Simulation summary

sodium mercury neptunium chloride NaHgNpCl6 in P312 by r2SCAN+rVV10 => formation energy from the elements -1.76 eV per atom
barium bismuth aluminum telluride Ba2BiAlTe5 in Cmc2_1 by r2SCAN+rVV10 => energy spacing of the two uppermost valence bands 0.00 eV
Cs4IrO5 in I4 by r2SCAN shifted to the HSE06 gap => computed absorption onset energy minus bandgap 0.07 eV, direct optical absorption onset E_onset at 10 μm⁻¹ 2.59 eV, α_direct at λ = 589 nm 0.00 per μm, limiting efficiency of a 0.5-micrometre-thick solar cell based on the direct absorption spectrum 10.3 %
EuB4O7 in Pmn21 by r2SCAN meta-GGA => Bader partial charge averaged over Eu sites 1.66 e, Bader partial charge averaged over B sites 2.44 e, Bader partial charge averaged over O sites -1.63 e
titanium manganese silicide Ti2Mn3Si4 in Cmce by r2SCAN meta-GGA => partial DOS of Ti 3d states at EF per eV and Ti atom 0.81, partial DOS of Mn 3d states at EF per eV and Mn atom 0.69, partial DOS of Si 3p states at EF per eV and Si atom 0.13
NbFeRh2 in P4/mmm by r2SCAN meta-GGA => niobium 4d occupation number per atom 4.1, Nb 4d-band center vs. EF (occupied states) -3.18 eV, iron 3d occupation number per atom 6.6, Fe 3d-band center vs. EF (occupied states) -2.87 eV, rhodium 4d occupation number per atom 8.3, Rh 4d-band center vs. EF (occupied states) -3.03 eV
lanthanum aluminum chromium oxide La3Al2CrO9 in P-3m1 by r2SCAN+U => bulk/shear modulus ratio 1.56, longitudinal wave velocity 7.64 km/s, shear wave velocity 4.49 km/s, average elastic wave velocity vm 4.98 km/s, Debye temperature 664 K, minimum lattice thermal conductivity 1.9 W/(m K)
tantalum tin boride Ta2SnB in P6_3/mmc by r2SCAN meta-GGA (remark: metallic, and in good metals electrons carry most of the heat) => bulk/shear modulus ratio 2.24, longitudinal wave velocity 4.69 km/s, shear wave velocity 2.48 km/s, average elastic wave velocity vm 2.78 km/s, Debye temperature 327 K, minimum lattice thermal conductivity 0.84 W/(m K)